Calculated properties

Within r2SCAN+rVV10, LiBiMgBr6 in P-31c is found to have an EFG Vzz (Li) of -0.01 ×10²¹ V/m², an asymmetry parameter of the electric field gradient at Li of 0.00, a Li quadrupolar coupling magnitude of 0.0095 MHz, a highest pure quadrupole resonance frequency of lithium of 0.0047 MHz, an EFG Vzz (Bi) of 2.23 ×10²¹ V/m² and an asymmetry parameter of the electric field gradient at Bi of 0.00.